r2SCAN on r2SCAN+rVV10 geometries gives substitutionally V-doped HfS2 (P-3m1, 2.08% of Hf sites, 3.1×10²⁰ cm⁻³) (neutral dopants periodically arranged in the layered bulk, cell fixed to the undoped r2SCAN+rVV10 one, spin-orbit interaction omitted) (remark: not checked against measurements) a calculated V d in-gap level position (majority spin, mean) relative to the valence band maximum of 0.57 eV, a calculated majority-spin in-gap V d level, bottom relative to E_VBM of 0.54 eV, a calculated E_top of the majority-spin V d gap level − E_VBM of 0.59 eV, a percent occupancy of the majority-spin V d level in the forbidden gap of 0.0 % and a V-projected weight of the spin-majority V d gap state of 78 %.